First-principles data

compound & space group & functional & remark & E_f [eV per atom] \\
\hline
RbAg3Fe4F12 & No. 6 & PBE+U & - & -2.21 \\
NbReSe2Te2 & No. 156 & MACE-MPA-0 (machine-learned potential) & doubtful: it includes the strain energy of another functional's geometry & -0.26 \\
Zr2MoSnTe8 & No. 10 & GGA-PBE & - & -0.44 \\
HfZrNiAl & No. 216 & PET-OMat-S (machine-learned potential) & - & 0.02 \\
MgZnSiO4 & Imma & MACE-MPA-0 (machine-learned potential) & - & -2.40 \\
Pb2ZrTiO6 & R3m & vdW-DF-cx & - & -2.64 \\
Au4Ga4SSe7 & No. 156 & PBE+D3(BJ) & - & -0.07 \\
Cd3HgS3Se & Pm & GGA-PBEsol & - & -0.50 \\
PbBiSbTe4 & I-4m2 & GGA-PBEsol & - & -0.10 \\
V4Ni4SnSi3 & P-43m & GGA-PBE & - & -0.24 \\
TiTaN2O & No. 69 & GGA-PBEsol & - & -1.35 \\
Ni2GeSi & No. 11 & GGA-PBEsol & - & -0.48 \\